First-principles data

| Crystal | Space group | Case | Method | Density of states within about 0.4 eV of the Fermi level [states/eV per atom] |
|---|---|---|---|---|
| Hf2Zr2Se7Te | Cm | at 6 GPa | rVV10 | 0.203 |
| rhombohedral ordered Sn3.5Si2.5C | R3m, no. 160 | - | PBEsol | 0.210 |